Formula; Method; Remark; Energy of the segregated solute minus that at its most stable site in bulk Cu [eV]
diffusive transport of silicon along the Σ3[1-10](112) symmetric tilt GB in copper (fcc); DFT-r2SCAN; this method missed its lab check; -0.16